{"compound": "NbAs", "space_group": "I41md", "system": "(110) surface", "method": "r2SCAN+rVV10", "surface energy [J m-2]": 2.3}
{"compound": "L12 Pd3Fe", "system": "(221) facet", "method": "r2SCAN", "surface energy [J m-2]": 1.8}
{"compound": "Pd3S4", "space_group": "Fd-3m", "system": "(210) surface", "method": "RPBE", "surface energy [J m-2]": 0.4}
{"compound": "δ-YH2", "space_group": "Fm-3m", "system": "(111) surface", "method": "r2SCAN+rVV10", "surface energy [J m-2]": 1.0}